r2SCAN meta-GGA run on Li4Pt (I4/m) finished: electric field gradient Vzz at Pt = 2.64 ×10²¹ V/m², Pt quadrupolar asymmetry parameter ηQ = 0.00
r2SCAN with independent particles and G0W0's gap, at long wavelengths run on yttrium vanadate (#141), with r2SCAN cell and atomic positions finished: index of refraction (n) = 1.99, birefringence = 0.159; vs observed: refractive index = 2.1 (tetragonal, single crystal, average index), size of the birefringence = 0.2268 (single crystal, at 589 nm, positive uniaxial)
r2SCAN meta-GGA run on Y3Rh2IrIn3 (#189), Mössbauer hyperfine parameters of 193Ir finished: Mössbauer quadrupole splitting of iridium = 2.43 mm/s, electric field gradient Vzz at Ir = 15.7 ×10²¹ V/m², Ir quadrupolar asymmetry parameter ηQ = 0.00
r2SCAN+rVV10 with HSE06 band edges run on 2D heterostructure WS2/BiTeBr (remark: this method failed a lab check: barrier for holes) finished: valence band discontinuity ΔEv (positive if higher in BiTeBr) = -1.038 eV
r2SCAN meta-GGA run on SrMg3(CO3)4 (R32), at 300 K finished: median group velocity of heat-carrying phonons = 2.7 km s⁻¹
r2SCAN meta-GGA run on MgAlF6 (#225) finished: solar absorptance αs (opaque) = 72 %, visible transmittance T_vis at a film thickness of 10 nm = 96 %
r2SCAN meta-GGA run on alpha-quartz germanium oxide (#152) finished: Ge RMS displacement per axis at 298 K = 0.080 angstrom, O RMS displacement per axis at 298 K = 0.107 angstrom
r2SCAN + SOC run on ZrTiCo (#74) finished: μ_orb of Co (spins ∥ b) = 0.023 μB, orbital moment μL of Co for spins parallel to the a axis = 0.025 μB
r2SCAN+U shifted to the HSE06 gap run on MnPt3O6 (#65) finished: α_dir(589 nm) = 8.1 per μm
r2SCAN with HSE06 band edges run on K2LiGaF6 (#225), Mg_Ga, optimal growth conditions for forming the defect (remark: further charges may be stable) finished: midgap formation energy = -1.36 eV
HSE06 hybrid DFT run on Cu6Hg3As4S12 (#146), Cu_Hg finished: trap level Et − Ev (1−/0) = 0.04 eV, trap depth Ec − Et (1−/0) = 1.21 eV
r2SCAN with HSE06 band edges run on ceria (CeO2) (Fm-3m), Zr on Ce's site finished: trap level Et − Ev (2+/3+) = 0.67 eV, trap depth Ec − Et (2+/3+) = 2.84 eV, trap level Et − Ev (0/2+) = 1.06 eV, trap depth Ec − Et (0/2+) = 2.45 eV